{"compound": "GaAl3Sb4", "space_group": "I-42m", "method": "HSE06 hybrid DFT", "calculated maximum bandgap in the neighbourhood of the Fermi energy [eV]": 1.472, "calculated HOMO-LUMO energy gap ΔEHL [eV]": 1.472}
{"compound": "Ge7S2Se2Te3", "space_group": "Cm", "method": "HSE06 hybrid DFT", "calculated maximum bandgap in the neighbourhood of the Fermi energy [eV]": 0.617, "calculated HOMO-LUMO energy gap ΔEHL [eV]": 0.617}
{"compound": "AcHgO6I", "space_group": "P312", "system": "neutral interstitial I, 27-atom cell", "method": "DFT (PBEsol)", "calculated maximum bandgap in the neighbourhood of the Fermi energy [eV]": 0.440, "calculated HOMO-LUMO energy gap ΔEHL [eV]": 0.218}
{"compound": "Na3Cu2SbO6", "space_group": "C2/m", "method": "HSE06 hybrid DFT", "remark": "not the ground state", "calculated maximum bandgap in the neighbourhood of the Fermi energy [eV]": 3.365, "calculated HOMO-LUMO energy gap ΔEHL [eV]": 3.365, "largest single-site spin moment (m_max) [μB]": 0.746}
{"compound": "orthorhombic LaTaO4", "system": "substitutional Y on the Ta site, 1 in 4", "method": "evGW0@r²SCAN", "calculated maximum bandgap in the neighbourhood of the Fermi energy [eV]": 5.998, "calculated HOMO-LUMO energy gap ΔEHL [eV]": 5.998}
{"compound": "Ga7AlP8", "space_group": "Cm", "system": "neutral P vacancy (site 4 of 8), 32-atom cell", "method": "HSE06 hybrid DFT", "calculated maximum bandgap in the neighbourhood of the Fermi energy [eV]": 0.516, "calculated HOMO-LUMO energy gap ΔEHL [eV]": 0.000}
{"compound": "Sr4CaTe5", "space_group": "I4/mmm", "method": "HSE06 hybrid DFT", "calculated maximum bandgap in the neighbourhood of the Fermi energy [eV]": 2.438, "calculated HOMO-LUMO energy gap ΔEHL [eV]": 2.438}
{"compound": "Li4HF3", "space_group": "Pm-3m", "method": "GW (G0W0 from r²SCAN)", "calculated maximum bandgap in the neighbourhood of the Fermi energy [eV]": 11.24, "calculated HOMO-LUMO energy gap ΔEHL [eV]": 11.24}